DFT results

Q: What does MACE-MPA-0 (machine-learned potential) give for cubic GaAs ((110) in-plane biaxial strain of +1.5%)?
A: The E(ε) − E(0) is 4.163 meV per atom and the average of the two in-plane principal stresses (tension taken as positive) is 1.831 GPa.

Task: estimate the non-SCC DFTB (tight binding) result for hexagonal SiO2 (P6222) ((0001) in-plane biaxial strain of -1%).
Answer: E(ε) − E(0) 1.119 meV per atom and average of the two in-plane principal stresses (tension taken as positive) -1.375 GPa